DFT results

Task: estimate the r2SCAN+D3(BJ) result for the V_In^{0} defect (next to 4 As) in tetragonal In3AgAs2S2 (P-4m2) (pure-element reservoirs, 32-atom supercell) (remark: doubtful: it includes the strain energy of another functional's geometry).
Answer: E_f 3.84 eV

Q: What does r2SCAN+SOC give for the V_Pt^{0} defect in cubic PtRh3 (Pm-3m) (32-atom host supercell, Pt-rich regime)?
A: The E_f is 2.11 eV.

Task: estimate the OFR2 result for the V_Cr^{0} defect (site 1 of 3) in pseudo-hollandite Cr5TlS8 (pure-element reservoirs, 28-atom supercell) (remark: not the ground state; doubtful: it includes the strain energy of another functional's geometry).
Answer: E_f 3.58 eV

Task: estimate the HSE06 result for the C_i^{0} defect in triclinic NbTa3Hf2C6 (P-1) (pure-element reservoirs, 24-atom supercell) (remark: doubtful: it includes the strain energy of another functional's geometry).
Answer: E_f 5.51 eV

Task: estimate the MACE-MPA-0 (machine-learned potential) result for the V_Au^{0} defect in hexagonal ZnAuRh2Ba4 (P-6m2) (pure-element reservoirs, 32-atom supercell).
Answer: E_f 1.75 eV

Task: estimate the PET-OMat-S (machine-learned potential) result for the Ga_Co^{0} defect (next to 4 Ga and 4 Zn) in tetragonal Ga3ZnCo4 (P4/mmm) (pure-element reservoirs, 32-atom supercell).
Answer: E_f 1.11 eV

Task: estimate the GGA-PBEsol result for the V_Pd^{0} defect in tetragonal Ni5Pd2Fe (I4/mmm) (pure-element reservoirs, 32-atom supercell).
Answer: E_f 1.44 eV

Task: estimate the r2SCAN+D3(BJ) result for the V_Bi^{0} defect (site 2 of 2) in monoclinic Bi2Ag2RbCs3 (Pm) (pure-element reservoirs, 32-atom supercell).
Answer: E_f 2.74 eV

Task: estimate the r²SCAN result for a neutral Sn interstitial in CaLaInSn (F-43m) (32-atom cell, from the pure elements) (remark: doubtful).
Answer: E_f 1.01 eV

Q: What does SevenNet-l3i5 (machine-learned potential) give for the Sr_Ba^{0} defect in trigonal Ca4Sr2Ba (P3m1) (pure-element reservoirs, 28-atom supercell)?
A: The E_f is -0.04 eV.

Task: estimate the LDA result for the V_La^{0} defect (next to 1 Ga, 3 La and 2 Si) in triclinic Ga2La8Si (P-1) (pure-element reservoirs, 33-atom supercell) (remark: doubtful: it includes the strain energy of another functional's geometry).
Answer: E_f 0.99 eV

Task: estimate the r²SCAN result for a neutral Ti-on-Sb antisite (next to 10 Ti) in Ti10PtSb5 (I422) (32-atom cell, from the pure elements).
Answer: E_f 2.20 eV

Task: estimate the MACE-MPA-0 (machine-learned potential) result for the V_O^{0} defect in cubic Al2La6O (Fm-3m) (pure-element reservoirs, 36-atom supercell).
Answer: E_f 5.35 eV

Q: What does SevenNet-0+D3(BJ) (machine-learned potential) give for the Ga_As^{0} defect (site 4 of 5) in triclinic GaIn7P3As5 (P1) (pure-element reservoirs, 32-atom supercell)?
A: The E_f is 1.13 eV.

Task: estimate the r2SCAN+D3(BJ)-ATM result for the V_O^{0} defect (site 1 of 6) in trigonal ZnO (P3m1) (36-atom host supercell, O-rich regime).
Answer: E_f 4.15 eV

Task: estimate the optPBE-vdW result for the P_Ag^{0} defect in hexagonal Zn2AgCa2P3 (P6_3/mmc) (pure-element reservoirs, 48-atom supercell) (remark: doubtful: it includes the strain energy of another functional's geometry).
Answer: E_f 0.93 eV

Q: What does r2SCAN+rVV10 give for the Cu_i^{0} defect in rhombohedral Zn5CdMg2O8 (R3m) (pure-element reservoirs, 48-atom supercell)?
A: The E_f is 2.23 eV.

Q: What does r²SCAN give for the V_La^{0} defect (site 2 of 5) in tetragonal SnInLa14 (P4/mmm) (pure-element reservoirs, 32-atom supercell)?
A: The E_f is 1.42 eV.

Task: estimate the rVV10 result for the Hf_i^{0} defect in monoclinic Hf4SSe7 (Pm) (pure-element reservoirs, 24-atom supercell) (remark: doubtful).
Answer: E_f -0.75 eV

Task: estimate the BEEF-vdW result for the V_Sn^{0} defect (site 2 of 3) in tetragonal Sn8La2Mg (P4/mmm) (pure-element reservoirs, 33-atom supercell) (remark: doubtful: it includes the strain energy of another functional's geometry).
Answer: E_f 1.00 eV

Task: estimate the PET-OMat-S (machine-learned potential) result for a neutral B interstitial in Mg2Th (Fd-3m) (24-atom cell, Mg-rich).
Answer: E_f 1.02 eV

Task: estimate the GGA-PBEsol result for a neutral Si vacancy in Sn2GeSi (P-3m1) (32-atom cell, from the pure elements).
Answer: E_f -0.40 eV

Task: estimate the HSE06 result for a neutral Ru-on-Se antisite (site 1 of 4) in Ta3RuSe8 (Cm) (24-atom cell, from the pure elements) (remark: doubtful: it includes the strain energy of another functional's geometry).
Answer: E_f 4.16 eV

Q: What does SCAN+rVV10 give for the Li_i^{0} defect in tetragonal AlGa4P4As (I-4) (pure-element reservoirs, 30-atom supercell) (remark: doubtful: it includes the strain energy of another functional's geometry)?
A: The E_f is 0.63 eV.